CsCl-type CuZr, -0.8% uniaxial strain parallel to [110] by GGA-PBE → calculated energy band gap 0.00 eV
Ta6Mo in C2/m, No. 12, +1% uniaxial strain parallel to [010] by GGA-PBE → calculated energy band gap 0.00 eV